DFT results

r2SCAN predicts that interstitial O near the interfaces of the HfO2/SiO2 stack on Si(110) (in amorphous SiO2, 0.7 Å from interface 1 (SiO2 on the top Si(110) surface), bonded to 2 Si for q = 0 and 2 Si for q = -2) (remark: one site in one model; one charge is only metastable; its rebonding leaves an atom further out short of a bond; its depth differs with its charge; the same calculation in HSE06 missed its lab check) has a (-1/-2) charge transition level above the Si VBM of 0.86 eV.
r2SCAN predicts that a regular Si-Si bond with added 2 Cl near the interface of SiO2 on Si(001) (model 2) (1.9 Å into the Si from interface 1) (remark: one site in one model; one charge is only metastable; the defect moves or rebonds away from this site; its depth differs with its charge; the same calculation in HSE06 missed its lab check) has a (0/-1) charge transition level above the Si VBM of 1.19 eV, a (0/-2) charge transition level above the Si VBM of 1.18 eV and a (-1/-2) charge transition level above the Si VBM of 1.18 eV.
TASK predicts that near-interfacial oxygen vacancy in the Si4O5N2/Si(001) system (d_int = 0.6 Å (in a-Si4O5N2, from interface #1)) (remark: one site in one model; one charge is only metastable; the same calculation in HSE06 missed its lab check) has a (+2/+1) charge transition level above the Si VBM of -0.42 eV, a (+2/0) charge transition level above the Si VBM of -0.67 eV, a (+1/0) charge transition level above the Si VBM of -0.92 eV, a (0/-1) charge transition level above the Si VBM of 1.35 eV and a (-1/-2) charge transition level above the Si VBM of 1.97 eV.